Computed values

formula  space group  case  theory  remark  result  measured
CaRh3P2  C2/m  (40-1) surface  DFT-r2SCAN  -  work function Φ 3.61 eV  -
Cs3SbI  C2/m  -  r2SCAN+rVV10  -  bulk modulus B 11 GPa  -
BaCuSn<sub>3</sub>  I4mm, tetragonal  -  DFT-r2SCAN  -  V/N 26.9 A^3/atom  -
Ni2HfSi  P63/mmc  (0001) surface  DFT-r2SCAN  on the Hf side of (0001), next to Hf  r2SCAN energy of H<sub>2</sub>S fragments coadsorbed on neighboring sites -3.82 eV  -
o-B<sub>12</sub>C<sub>2</sub>Mg  -  -  DFT-r2SCAN  -  bulk modulus B 234 GPa  -
tetragonal praseodymium orthovanadate  I4<sub>1</sub>/amd, tetragonal  (100) surface  r2SCAN+rVV10  4f levels left out  ionization energy 7.34 eV  -
Ba2YCoO5  P21/c  (001) surface, on: anion  r2SCAN+U  -  ΔE_H* (anion site) -1.44 eV  -
GaNb<sub>6</sub>Sn  Pm-3, cubic  -  DFT-r2SCAN  the magnetic order is undecided  largest local moment 0.15 Bohr magnetons; saturation magnetisation μ_0M_s 0.14 T; abs((N_↑ − N_↓)/(N_↑ + N_↓)) at E<sub>F</sub> 0.00 %; E(lowest non-FM order) − E(FM) 4 meV per magnetic atom  -
ordered Ga<sub>0.75</sub>Al<sub>0.25</sub>N  Pm, monoclinic  -  DFT (LDA)  -  density 5.59 g/cm3; decomposition energy ΔE<sub>d</sub> (compound minus competing phases) 4 meV/atom  -
Rh<sub>5</sub>SnTi<sub>2</sub>  Pbam, orthorhombic  -  r2SCAN+rVV10  -  elongation of the equilibrium morphology 1.05; flatness of the crystal's equilibrium form 1.016; area fraction of the dominant facet family in the Wulff shape 22 %; Wulff-averaged surface energy 2.52 J m-2; formation energy of a 5-nanometer particle -0.509 eV/atom; sphericity of the equilibrium crystal shape 0.95  -
LiTi<sub>63</sub>  Fmm2, orthorhombic  -  DFT-r2SCAN  -  bulk modulus B 115 GPa  -
LiNbO3-type FeO<sub>3</sub>Sc  -  -  DFT-r2SCAN  -  net magnetic moment μ 0.00 Bohr magnetons per atom  -
Ca<sub>7</sub>LiO<sub>48</sub>Pt<sub>24</sub>  Cmmm, orthorhombic  -  DFT-r2SCAN  -  density 10.12 g/cm3; decomposition energy ΔE<sub>d</sub> (compound minus competing phases) -4 meV/atom; cohesive energy per atom 4.81 eV/atom; density of states at the Fermi energy 0.07 per eV per atom  -
Al<sub>3</sub>CoHf<sub>2</sub>  R-3m, rhombohedral  -  DFT-r2SCAN  -  V/N 16.2 A^3/atom  -
La<sub>2</sub>O<sub>9</sub>Ti<sub>3</sub>  Pmmm, orthorhombic  (100) surface  DFT-r2SCAN  -  E<sub>surf</sub> 0.97 J m-2  -
Be<sub>2</sub>MgTe<sub>3</sub>  Cmc2<sub>1</sub>, orthorhombic  -  r2SCAN+rVV10  -  ΔH<sub>f</sub> -0.62 eV/atom  -
B<sub>2</sub>MgO<sub>6</sub>Pb  R-3, rhombohedral  -  r2SCAN+rVV10  -  bulk modulus B 143 GPa  -
CdHoMg  P-62m, hexagonal  (10-10) surface  DFT-r2SCAN  -  E<sub>surf</sub> 1.07 J m-2  -
ordered InAs<sub>0.875</sub>P<sub>0.125</sub>  F-43m, cubic  ion: H, by: interstitial, charge: 1, directions: 1  a search for hops corrected in HSE06 (with a learned potential, which alone relaxed some or all structures)  -  migration barrier for interstitial H⁺ along the easiest path, by HSE06 1.04 eV  -
Ca<sub>3</sub>IrZn<sub>2</sub>  Pnma, orthorhombic  -  DFT-PBEsol  -  computed band-gap energy 0.00 eV  -
pyrochlore yttrium dititanate  Fd-3m, cubic  (110) surface  DFT-r2SCAN  -  E<sub>surf</sub> 1.30 J m-2  -
Ag<sub>4</sub>Al<sub>2</sub>Zn<sub>3</sub>  P-1, triclinic  -  r2SCAN+rVV10  -  bulk modulus B 111 GPa  -
niobium nitride  P-62m, hexagonal  -  DFT-r2SCAN  -  ΔH<sub>f</sub> -1.34 eV/atom  NbN (phase not stated): formation enthalpy -56.2 kcal/mol (298 K)
Ca2MnO4  Cmce  (100) surface  r2SCAN+rVV10  -  semilocal EA 2.80 eV; semilocal ionisation potential IP = E<sub>vac</sub> − E<sub>V</sub> 4.30 eV  -